| crystal | system | theory | remark | adsorption energy E_ads (negative = exothermic) [eV] |
|---|---|---|---|---|
| Ti(NMe2)4 adsorbed on β-Si3N4(0001) with 6.0 OH and 6.0 NH per nm² | coverage 0.67 per nm², intact | rev-vdW-DF2//r2SCAN+rVV10 | not checked against measurements; the surface is metastable, as it has a lower form; at best metastable, as a reacted form is lower in r2SCAN+rVV10 | -0.83 |
| HF on clean amorphous InGaZnO4 | adsorbed without dissociation, 0.86/nm² | rev-vdW-DF2//r2SCAN+rVV10 | not checked against measurements; one small patch, and a learned potential made the glass; at best metastable, as a reacted form is lower in r2SCAN+rVV10 | -0.73 |
| H2O adsorbed on bare Ti(0001) | coverage 0.84 per nm², intact | vdW-DF2 | the same calculation in r2SCAN+rVV10 missed its lab check; at best metastable, as a reacted form is lower in r2SCAN+rVV10 | -0.76 |
| HNEtMe adsorbed on α-quartz SiO2(0001) with 9.7 geminal silanols per nm² | coverage 0.70 per nm², intact | rev-vdW-DF2//r2SCAN+rVV10 | the same calculation in r2SCAN+rVV10 missed its lab check; at best metastable, as a reacted form is lower in r2SCAN+rVV10 | -0.76 |
| HF adsorbed on bare amorphous HfO2 | coverage 0.84 per nm², intact | rev-vdW-DF2//r2SCAN+rVV10 | not checked against measurements; one small patch, and a learned potential made the glass; at best metastable, as a reacted form is lower in r2SCAN+rVV10 | -0.71 |
| HCl on the InP(100) 2×2 reconstruction, P-dimer terminated, one H per dimer | adsorbed without dissociation, 0.72/nm² | RPBE-D3//r2SCAN+rVV10 | not checked against measurements | -0.37 |
| hydroxylated wurtzite ZnO(10-10) with 3.0 terminal OH, 3.0 bridging OH and 3.0 H2O per nm², with HCl adsorbed | adsorbed without dissociation, 0.75/nm² | RPA@PBEsol//r2SCAN+rVV10 | not checked against measurements; at best metastable, as a reacted form is lower in r2SCAN+rVV10 | -0.25 |
| trisilylamine adsorbed on bare β-Ga2O3(010) | adsorbed without dissociation, 0.73/nm² | HSE06-D3//r2SCAN+rVV10 | not checked against measurements; the surface is metastable, as it has a lower form; at best metastable, as a reacted form is lower in r2SCAN+rVV10 | -2.32 |
| MoOCl4 adsorbed on the hydroxylated α-Al2O3 (0001) surface (15.3 bridging OH nm⁻²) | adsorbed without dissociation, 0.73/nm² | HSE06-D3//r2SCAN+rVV10 | not checked against measurements; a bond of the surface opens | -1.07 |
| C2H4 adsorbed on bare monoclinic ZrO2(-111) | coverage 0.75 per nm², intact | ωB97M-V//r2SCAN+rVV10 | - | -0.65 |
| GeCl4 on Ru(0001) bearing a (2×2) quarter layer of O at hcp sites | adsorbed without dissociation, 0.99/nm² | r2SCAN+rVV10 | not checked against measurements; at best metastable, as a reacted form is lower in r2SCAN+rVV10 | -0.92 |
| Mo(NtBu)2(NMe2)2 adsorbed on TiN(111), with a full layer of NH in the places of the next N | adsorbed without dissociation, 0.68/nm² | rev-vdW-DF2 | not checked against measurements; an idealized termination | -0.79 |
| acetone adsorbed on bare C54-TiSi2(001) | coverage 0.64 per nm², intact | optB88-vdW | not checked against measurements; the thin slab distorts; the surface is metastable, as it has a lower form | -2.09 |
| CH4 on NH2/H-terminated Si(100)-(2×1), one of each per dimer, with the NH2 groups all on one side of the dimer row | adsorbed without dissociation, 0.85/nm² | HSE06-D3//r2SCAN+rVV10 | not checked against measurements | -0.15 |
| Ti(NMe2)4 adsorbed on Ge(100)-(2×1), with one Cl on each dimer atom | coverage 0.78 per nm², intact | HSE06-D3//r2SCAN+rVV10 | not checked against measurements; the gap nearly closes, so it's sensitive to the cell and method; at best metastable, as a reacted form is lower in r2SCAN+rVV10 | -0.63 |
| CO on clean β-Mo2N(001) | adsorbed without dissociation, 0.69/nm² | r2SCAN+rVV10 | this method missed its lab check; the surface is metastable, as it has a lower form | -2.03 |